In3B2PAs4 (space group Imm2) was studied in r²SCAN+D4, where its computed band gap equals 0.00 eV.
Within PET-OMat-S (machine-learned potential), La6NiSn2(111) surface (space group Fm-3m) (11.7 Å film) is found to have a surface energy σ of 0.48 J m-2.